Simulation summary

crystal  system  functional  remark  ¹⁷O NMR quadrupolar coupling parameter C_Q [MHz]
amorphous InGaZnO4  O atom (bonded to 2 In and 2 Zn; 2.90 Å from the defect) at an O vacancy holding one H (charge +1; as H on metal; the missing O was bonded to 2 In, 1 Ga and 1 Zn; nearest metals Ga at 2.0 Å, In at 2.3 Å, Zn at 2.3 Å, In at 2.4 Å and Zn at 3.3 Å)  LAK on r²SCAN geometries  such values missed their lab check; a learned potential made the glass  2.30